Formula	Space group	Case	Method	Result
Co4InO8	F-43m	Co-site Ir, 1 in 8	HSE06	net spin magnetization integrated over the cell 1.999 Bohr magnetons; max. atomic spin moment m_s 0.953 Bohr magnetons
Cu2RhZn5	C2/m	neutral Rh-on-Zn antisite defect (next to 4 Cu, 2 Rh and 6 Zn), 32-atom cell	HSE06	D(E) averaged from about 0.4 eV below to about 0.4 eV above E_F 0.232 states/eV per atom